Computed values

m-hafnium oxide, niobium–nitrogen defect pair (Nb_Hf–N_O), lowest-energy configuration for each charge state | DD-r2SCAN (remark: not checked against measurements) | P_min (q = 0), lowest principal value of the elastic dipole tensor Pij (P > 0 for expansion): -5.6 eV | intermediate eigenvalue of the elastic dipole tensor in charge state 0 (positive for lattice expansion): -2.8 eV | largest eigenvalue of the defect force-dipole tensor at charge 0 (positive when the defect expands the lattice): -1.3 eV